Simulation summary

r2SCAN+rVV10 predicts that Si-alloyed anatase TiO2 with 1 Si on the Ti sublattice per 8 formula units ((101) film at -2% biaxial strain, space group Cm) (remark: not checked against measurements) has a Si-site ECoN of 5.9, a maximum displacement d_max of Si from its ideal site of 0.01 Å and a maximum displacement d_max of O from its ideal site of 0.22 Å.
r2SCAN+rVV10 predicts that polar orthorhombic HfO2 (space group 29) with a cation-site Si fraction of 6.25% (clamped to the polar phase's (001) plane at +2% biaxial strain, in its own lowest orientation, one quasi-random Hf30Si2O64 cell) has an effective coordination of Si atoms of 5.3, an average length of bonds to Si of 1.798 Å, an effective coordination of Hf atoms of 6.2, an average length of bonds to Hf of 2.112 Å, an effective coordination of O atoms of 3.0 and an average length of bonds to O of 2.077 Å.
r2SCAN+rVV10 gives monoclinic Hf0.5Zr0.5O2 of space group P21/c doped with La (6.25% of cation sites) and Si (3.12% of cation sites), compensated by vacancies on 1.56% of O sites (stress-free, one quasi-random Zr15Hf14La2SiO63 cell) an effective coordination of Si atoms of 4.0, an average length of bonds to Si of 1.673 Å, an effective coordination of O atoms of 3.1 and an average length of bonds to O of 2.105 Å.
r2SCAN+rVV10 gives antipolar orthorhombic Pbca ZrO2 with a silicon cation fraction of 6.25% (clamped to the polar phase's (111) plane at +2% biaxial strain, in its own lowest orientation, one quasi-random Zr30Si2O64 cell) an effective coordination of Si atoms of 4.3, an average length of bonds to Si of 1.723 Å, an effective coordination of Zr atoms of 6.7, an average length of bonds to Zr of 2.159 Å, an effective coordination of O atoms of 3.1 and an average length of bonds to O of 2.103 Å.
r2SCAN+rVV10 predicts that La–Si co-doped polar o-phase Hf0.5Zr0.5O2 (Pca2_1) with La on 12.5% and Si on 6.25% of cation sites, compensated by vacancies on 3.12% of O sites (stress-free, one quasi-random Hf13Zr13La4Si2O62 cell) has an effective coordination of Si atoms of 4.3, an average length of bonds to Si of 1.690 Å, an effective coordination of O atoms of 2.9 and an average length of bonds to O of 2.078 Å.
r2SCAN+rVV10 gives t-phase Hf0.5Zr0.5O2 (space group P42/nmc) with 6.25 cation% Si (clamped to the polar phase's (111) plane at +2% biaxial strain, in its own lowest orientation, one quasi-random Hf15Zr15Si2O64 cell) (remark: the tetragonal cell is distorted, and is tetragonal only on average) an effective coordination of Si atoms of 4.0, an average length of bonds to Si of 1.665 Å, an effective coordination of Hf atoms of 6.2, an average length of bonds to Hf of 2.113 Å, an effective coordination of Zr atoms of 6.6 and an average length of bonds to Zr of 2.149 Å.
r2SCAN+rVV10 gives monoclinic (P21/c) HfO2 with Si on 3.12% of the cation sites and uncompensated vacancies on 1.56% of the O sites (stress-free, one quasi-random Hf31SiO63 cell) an effective coordination of Si atoms of 3.0, an average length of bonds to Si of 1.721 Å, an effective coordination of Hf atoms of 6.6, an average length of bonds to Hf of 2.121 Å, an effective coordination of O atoms of 3.3 and an average length of bonds to O of 2.108 Å.
r2SCAN+rVV10 gives a (100) superlattice of rutile TiO2 and SiO2 (7 and 1 cation planes in turn, stress-free, space group P2/m) (remark: not checked against measurements) a Si-site ECoN of 5.8, a maximum displacement d_max of Si from its ideal site of 0.00 Å and a maximum displacement d_max of O from its ideal site of 0.21 Å.